HfPd3 (Pm-3m) by r²SCAN (remark: metallic, and in good metals electrons carry most of the heat) => electronic thermal conductivity by Wiedemann Franz at 300 K 54 W/(m K), bulk over shear modulus 2.16, longitudinal sound speed 4.93 km/s, transverse sound speed 2.64 km/s, mean sound speed 2.94 km/s, Debye temperature 349 K, minimum lattice thermal conductivity 0.90 W/(m K)